compound & system & theory & remark & result \\
\hline
conversion of adsorbed CH$_3$C(CH)CHC(CH$_3$)CH$_2$O and adsorbed oxygen into adsorbed CH$_3$C(C)CHC(CH$_3$)CH$_2$O and adsorbed OH on Ru(0001) & - & harmonic transition-state theory on optB88-vdW//rev-vdW-DF2 & the same calculation in rev-vdW-DF2 missed its lab check on barriers & 200 °C forward rate constant per site at unit coverages, log10(k/s⁻¹) -1.2; 300 °C forward rate constant per site at unit coverages, log10(k/s⁻¹) 1.4; 400 °C forward rate constant per site at unit coverages, log10(k/s⁻¹) 3.2; log10 of the reverse rate constant in s⁻¹ at 300 °C, per site at unit coverages 3.9 \\
the reaction Si2H6* → 2 SiH3* on Mo(110) precovered with 10.7 O per nm² & 1.12 nm² cell & harmonic transition-state theory on rev-vdW-DF2 & this method missed its lab check on clean surfaces' barriers; the layer rearranges into a higher form than its reference, and a lower one may exist; an adsorbate has partly split; an adsorbed state may be short-lived; it may split as it lands; the layer has a lower arrangement that the search missed & base-10 logarithm of the forward reaction rate constant in s⁻¹ at 200 °C 6.9; base-10 logarithm of the forward reaction rate constant in s⁻¹ at 300 °C 8.0; base-10 logarithm of the forward reaction rate constant in s⁻¹ at 400 °C 8.7 \\